Computed values

Calculations on a neutral Ga vacancy (5-fold site) in BaPt2Ga2 (space group P4/nmm) (30-atom cell) with r²SCAN+SOC yield a density of states within about 0.4 eV of the Fermi energy of 0.486 states/eV per atom.
Calculations on TiAu$_{2}$Cu (space group P4/mmm, no. 123) with HSE06 yield a density of states within about 0.4 eV of the Fermi energy of 0.372 states/eV per atom, a spin polarization near the Fermi level of 18.11 % and a max. atomic spin moment m$_{s}$ of 0.820 μ_B.
Calculations on Co substituting for Cu in SrCu2O3 (space group Cmmm) (12.5% Co) with PBEsol (remark: doubtful: the cell isn't fully relaxed) yield a density of states within about 0.4 eV of the Fermi energy of 0.411 states/eV per atom, a spin polarization near the Fermi level of -35.20 %, a total spin magnetic moment of the cell of 2.155 μ_B and a max. atomic spin moment m$_{s}$ of 1.458 μ_B.
Calculations on neutral Va$_{\mathrm{Sc}}$ in Sc$_{2}$Pt$_{9}$Zn (space group P4/mmm, no. 123) (24-atom cell) with r²SCAN yield a density of states within about 0.4 eV of the Fermi energy of 0.762 states/eV per atom.
With HISS, we obtain for a neutral Zr vacancy (6-fold site) in Hf2Zr3N4 (space group P-3m1) (36-atom cell) a density of states within about 0.4 eV of the Fermi energy of 0.250 states/eV per atom.
With HSE06+D3(BJ), we obtain for Ta$_{6}$Re$_{6}$S$_{23}$Cl (space group P1, no. 1) a density of states within about 0.4 eV of the Fermi energy of 0.153 states/eV per atom.
With PBEsol, we obtain for Pb$_{\mathrm{Co}}$ in Co$_{2}$FeAl (space group Fm-3m, no. 225) (1 in 16) a density of states within about 0.4 eV of the Fermi energy of 0.615 states/eV per atom, a spin polarization near the Fermi level of -35.20 % and a max. atomic spin moment m$_{s}$ of 2.776 μ_B.
Calculations on ReMoB$_{4}$ (space group Cm, no. 8) with r²SCAN yield a density of states within about 0.4 eV of the Fermi energy of 0.233 states/eV per atom.
Calculations on TiIrGa$_{5}$ (space group P4/mmm, no. 123) with HSE06 yield a density of states within about 0.4 eV of the Fermi energy of 0.328 states/eV per atom.
Calculations on P$_{\mathrm{Te}}$ in V$_{2}$Te (space group P4/nmm, no. 129) (1 in 8) with HSE06+D3(BJ) yield a density of states within about 0.4 eV of the Fermi energy of 0.533 states/eV per atom.
With HSE12s, we obtain for As$_{\mathrm{Sn}}$ in Ca$_{2}$Pt$_{2}$Sn (space group C2/m, no. 12) (1 in 6) a density of states within about 0.4 eV of the Fermi energy of 0.338 states/eV per atom.
With PBEsol, we obtain for Tl$_{\mathrm{In}}$ (site 2 of 2) in Mg$_{12}$RhIn$_{3}$ (space group P4/mmm, no. 123) (1 in 6) a density of states within about 0.4 eV of the Fermi energy of 0.436 states/eV per atom.
With r²SCAN, we obtain for V substituting for Mn (next to 4 Fe, 4 Mn and 4 Ni) in Mn3Fe3PtNi (space group P4mm) (1 in 12) (remark: doubtful) a density of states within about 0.4 eV of the Fermi energy of 0.599 states/eV per atom, a spin polarization near the Fermi level of -59.96 %, a total spin magnetic moment of the cell of 51.74 μ_B and a max. atomic spin moment m$_{s}$ of 3.807 μ_B.
With LDA, we obtain for Co$_{3}$NiSe$_{4}$S$_{4}$ (space group C2/m, no. 12) a density of states within about 0.4 eV of the Fermi energy of 0.678 states/eV per atom.
With r²SCAN+D3(BJ), we obtain for Cd substituting for In in Sc3InO2 (space group Pmmn) (1 in 4) a density of states within about 0.4 eV of the Fermi energy of 0.289 states/eV per atom.
Calculations on ordered CaMg$_{1.5}$Zn$_{0.5}$ (space group R-3m, no. 166) with PBEsol+U yield a density of states within about 0.4 eV of the Fermi energy of 0.661 states/eV per atom.